First-principles data

Compound, Space group, Theory, V/N [Å³/atom]
rhombohedral CoSnO3, R-3, rigid-ion Morse (force field), 11.5